| Formula | Space group | System | Method | Volume [A^3/atom] |
|---|---|---|---|---|
| LuH₃O₃ | P6₃ | -1.5% (112̄0) biaxial strain | PET-MAD-S 1.6 (machine-learned potential) | 8 |